First-principles data

According to r2SCAN on HSE06 geometries, the zirconium-hydrogen pair (Zr(Al)–H(i)) in sapphire (Al2O3) (q = +1, S = 1/2, approximately C1 symmetry) (remark: this charge is never the stable one) has a total spin population on the Al atoms of 0.01 electrons, a total spin population on the H atoms of 0.53 electrons, a total spin population on the O atoms of 0.35 electrons and a total spin population on the Zr atoms of 0.11 electrons.
According to DD-PBE0 on HSE06 geometries, Ge on Al's site next to a vacancy of Al in wurtzite AlN (P63mc) (charge +1, spin 3/2, about Cs symmetry) has a total spin population on the Al atoms of 0.02 electrons, a total spin population on the Ge atoms of 0.00 electrons and a total spin population on the N atoms of 2.98 electrons.